Computed values

With DFT (r2SCAN), we obtain for Hf$_5$Bi$_4$ (space group I4/m, #87) a mean atomic volume of 26 A^3/atom.
Calculations on Sc2Mn3Fe (space group P63/mmc) with DFT (PBEsol) yield an E$_f$ of -0.2 eV per atom.
With PET-OMat-S (machine-learned potential), we obtain for Sr$_2$UCoO$_6$ (space group Fm$\bar{3}$m, #225) a mean atomic volume of 14 A^3/atom.
With DFT (r2SCAN), we obtain for MoTaHf4Zr2Ge4 (space group I4mm) an E$_f$ of -0.4 eV per atom.
With TASK, we obtain for YbPdAs (space group P$\bar{6}$2m, #189) (remark: doubtful: the pseudopotential, basis or grid may have caused an error) an average DOS within approximately ±0.2 eV of the Fermi level of 0.464 states/eV per atom.
Calculations on Lu$_2$InSi$_2$ (space group Immm, #71) with hybrid DFT (HSE06) yield an average DOS within approximately ±0.2 eV of the Fermi level of 0.367 states/eV per atom.
Calculations on C$_6$H$_{16}$ClN (space group P31c, #159) (at 0.5 GPa) with rVV10 yield a calculated E$_g$ of 5.6 eV.
With DFT (r2SCAN), we obtain for Sc$_4$AlN$_5$ (space group I4/m, #87) (remark: doubtful) an electron band mass of 0.30 m₀.
With DFT (PBEsol), we obtain for MnGa$_2$Al$_6$ (space group P$\bar{6}$2c, #190) a C$_{33}$ of 122.4 GPa, a C$_{44}$ of 67.07 GPa, a Hill-averaged Poisson ratio of 0.228, a v$_L$ (polycrystal) of 6.492 km s⁻¹, an isotropic aggregate V$_S$ of 3.853 km s⁻¹ and an elastic Debye temperature θ$_D$ of 511.6 K.
Calculations on CuVF$_6$ (space group R$\bar{3}$, #148) with DFT (PBEsol) (remark: doubtful: two programs disagree under PBEsol; without LO-TO splitting) yield a top zone-centre optical mode of 596 1/cm.
With DFT (r2SCAN), we obtain for PtCu3 (space group Pm-3m) (-3% uniaxial strain along [110]) (remark: doubtful) an average band velocity magnitude at E$_F$ of 5.645 10⁵ m/s.
Calculations on TiRuBr$_6$ (space group P$\bar{3}$1m, #162) ((0001) in-plane biaxial strain of +0.5%) with r2SCAN+rVV10 yield a mean atomic volume of 27 A^3/atom.
Calculations on LaFeCN (space group P4/nmm, #129) (at 5 GPa) with PET-OMat-S (machine-learned potential) yield a mean atomic volume of 12 A^3/atom.
Calculations on Cd$_3$Zn$_2$S$_3$Te$_2$ (space group I$\bar{4}$m2, #119) with DFT (PBEsol) yield a mean atomic volume of 26 A^3/atom.
Calculations on SnSiO$_4$ (space group Cmmm, #65) with hybrid DFT (HSE06) yield a calculated E$_g$ of 4.3 eV.
Calculations on Pt5Si2 (space group C2/c) with optPBE-vdW yield an average DOS within approximately ±0.4 eV of the Fermi level of 0.388 states/eV per atom.